Simulation summary

Calculations on AlMe2(OiPr) adsorbed on 4H-SiC(0001), with one H on each top Si atom (coverage 1.02 per nm², intact) with r2SCAN+rVV10 yield a shortest nonbonded distance from adsorbate Al to surface H of 2.44 Å.